Calculated properties

## amorphous InGaZnO4, O atom (bonded to 1 Ga and 2 Zn; 3.42 Å from the defect) at interstitial H (charge -1; as a hydroxyl; nearest metals Ga at 2.2 Å, Zn at 2.4 Å, Ga at 2.4 Å, In at 2.9 Å and Ga at 3.0 Å)
r2SCAN results
remark: such values missed their lab check; a learned potential made the glass; metals trap two of the electrons, and in HSE06 such forms are almost never as stable as charge +1; includes a lasting rearrangement of the glass
C_Q(¹⁷O): 5.32 MHz
electric field gradient asymmetry parameter: 0.68